{"compound": "SiIN(C(CH₃)(NCH(CH₃)₂))(CH(CH₃)₂)(ad) on the (111) face of NiSi ending in a mixed Ni–Si layer", "method": "rev-vdW-DF2", "remark": "the surface itself rearranges", "N–Si bond length in the adsorbate [Å]": 1.90, "Si–I bond length in the adsorbate [Å]": 2.55}
{"compound": "SiH2N(C(CH3)(NCH(CH3)2))(CH(CH3)2) adsorbed on Ni-terminated δ-Ni2Si(100) (axes b < a < c)", "method": "rev-vdW-DF2", "N–Si bond length in the adsorbate [Å]": 1.82, "longest Si–H bond in the adsorbed species [Å]": 1.75}